DFT results

Formula, Symmetry, Case, Theory, Remark, Result, experimental value
RbSnInBr5Cl, P1, -, HSE06, "doubtful: the cells may differ in a second way, such as a distortion that only some of them made, so their differences needn't come from the stated change", calculated band gap 3.20 eV, -
Al3PSb2, I-4m2, -0.5% (110) biaxial strain, vdW-DF-C09, -, "calculated direct gap Eg,dir 0.882 eV", -
Y4As3S, Cmmm, -, HISS, -, calculated band gap 0.00 eV, -
Na2Bi2O2SSe, P4mm, "ε_[001] = +1.5%, uniaxial", PBEsol, -, "calculated direct gap Eg,dir 1.364 eV", -
Ag2SiTe3, P21/c, -, r²SCAN, -, average volume per atom 29.6 Å3/atom, -
WMoRu2, Pmmm, -, rev-vdW-DF2, -, ΔEf 0.06 eV atom⁻¹, -
RbLaSTe, R3m, -, WC, -, ΔEf -1.75 eV atom⁻¹, -
CsRbAgSb, Ama2, -1.5% (001) biaxial strain, PBEsol, -, strain energy per atom 2.039 meV per atom; average in-plane stress (tensile positive) -0.577 GPa, -
InB4N5, Imm2, at 3 gigapascals, r²SCAN, -, average volume per atom 7.3 Å3/atom, -
Mg4ZnS2Se3, Imm2, +0.75% (001) biaxial strain, r2SCAN+D4, -, strain energy per atom 0.449 meV per atom; average in-plane stress (tensile positive) 0.398 GPa, -
InPO4, Cmmm, -, SCAN, -, "calculated direct gap Eg,dir 1.824 eV", -
ZrSe, P4/nmm, -, rVV10, -, electronic density of states near the Fermi level (within about 0.4 eV) 0.608 states/eV per atom; frequency of the highest optical mode at Γ in the computed cell 224.2 cm^-1, -
Na2AlGaS4, I-4, -, AM05, -, reciprocal of the direction-averaged inverse hole effective mass 0.743 m₀, -
CsRbBr2, R-3m, at 3 gigapascals, SG4, -, lowest ω_opt(Γ) (< 0 if imaginary) 70.17 cm^-1; ⟨ε∞⟩ 2.828; directionally averaged long-wavelength refractive index 1.682; birefringence n∥ − n⊥ relative to the optic axis 0.006, -
CaMg6Sc, P-6m2, at the lattice parameters of CaMg6Y, r²SCAN, -, mean NN distance 3.239 angstrom; average nearest-neighbor distance at the 12-coordinate Sc site 3.322 angstrom, -
TiS2, Pbca, -, r²SCAN, -, calculated band gap 0.61 eV, "TiS2 (C6, P-3m1): optical gap 0.7 eV (298 K, Ti1+xS2, x near 0)"